First-principles data

Sr5SiSb2 [Pnma] by r2SCAN+rVV10 → nearest neighbours (Sr–Si) 3.07 Å, nearest neighbours (Sr–Sb) 3.41 Å
Sr₂ScGaTe₅ [#36] by r2SCAN+rVV10 → nearest neighbours (Ga–Te) 2.56 Å, nearest neighbours (Sc–Te) 2.86 Å, nearest neighbours (Sr–Te) 3.30 Å